First-principles data

sodium osmium oxide (NaOsO$_3$) (space group R$\bar{3}$c); DFT-r2SCAN; density 7.95 g/cm³; energy relative to competing phases 6 meV per atom; E$_{coh}$ 4.98 eV atom⁻¹
scandium nickel boride (ScNi$_3$B) (space group Pm$\bar{3}$m); DFT-r2SCAN; average volume per atom 11.7 Å3/atom